Simulation summary

r2SCAN run on Si at the Σ9 (114)[1-10] symmetric tilt grain boundary in bcc W, most stable interstitial site, one solute atom per 0.85 nm² (remark: this method missed its lab check) finished: energy of the segregated solute minus that of the solute on a substitutional site in bulk W = -1.17 eV
r2SCAN run on F at the coherent interface of W(001) with TiN(001), one solute atom per 0.80 nm², matched at 1:1 surface cells, rotated by 0°, TiN strained by 5.9% and 5.9% (remark: not checked against measurements; an idealized interface, with no sites tried inside the TiN; a lower, rearranged form isn't counted) finished: E_seg at the most favorable segregation site, relative to a substitutional site in bulk W (negative if bound) = -2.11 eV